DFT results

DFT (PBE) run on ZnMgSi2N4 (Pc, no. 7) finished: hole effective mass m_h* harmonically averaged over directions = 1.148 m_e
DFT (PBEsol) run on GaBN2 (R3m, no. 160) finished: hole effective mass m_h* harmonically averaged over directions = 0.582 m_e, G_VRH = 134.3 GPa, Young's modulus (Voigt–Reuss–Hill average) = 340.8 GPa, c11 = 386.2 GPa, c12 = 178.3 GPa